LC-ωPBE-D3(BJ)/SMD//B3LYP-D4 gives the aqueous reaction with reactants SiH2(NH2)(SiH3) and H2O2 and products SiH2(NH2)(OSiH3) and H2O (purely implicit solvation in pure water, undissociated molecules at 1 M) (remark: checked against only a few measurements) a ΔrG(25 °C) of -522.8 kJ mol⁻¹.